1. methanol molecule adsorbed on the clean (100) surface of ZrN, undissociated, 0.73 molecules/nm²: r2SCAN+rVV10 (remark: the program warned about an electronic state) shortest bond from adsorbate O to surface Zr 2.38 Å, maximum change in C–O bond length upon adsorption 0.015 Å, maximum change in O–H bond length upon adsorption 0.011 Å, maximum change in C–H bond length upon adsorption -0.004 Å